First-principles data

PET-MAD-S 1.6 (machine-learned potential) predicts that the (10$\bar{1}$0) face of Hf$_{5}$N$_{6}$Zr in P$\bar{6}$2m, hexagonal (14.2 Å film) has a surface energy of 2.8 J/m². HSE06 gives LaO$_{6}$Sc$_{2}$Y in Cm, monoclinic a computed smallest direct gap of 5.012 eV. optB88-vdW predicts that ordered W$_{0.5}$Mo$_{0.5}$Te$_{2}$ in Pmmn, orthorhombic has an electron effective mass of 0.65 electron masses. PBEsol gives the (100) face of HfN$_{6}$Ti$_{5}$ in C2/m, monoclinic (9.0 Å film) a work function of 3.2 eV. PBEsol gives Pb₄SSeTe₂ in C2/m a volume of 30 Å³ per atom. r²SCAN+rVV10 predicts that the (100) face of IrLaSi$_{3}$ in I4mm, tetragonal (8.5 Å film) (remark: doubtful: it includes the strain energy of another functional's geometry) has a surface energy of 1.5 J/m². PBEsol gives the (100) face of InBi (indium bismuthide) in P4/nmm, tetragonal (14.7 Å film) a surface energy of 0.5 J/m². MACE-MPA-0 (machine-learned potential) gives the V$_{\mathrm{Ga}}^{0}$ defect (site 6 of 6) in As$_{5}$Ga$_{6}$Sb in P1, triclinic (24-atom cell, from the pure elements) a formation energy of 1.9 eV.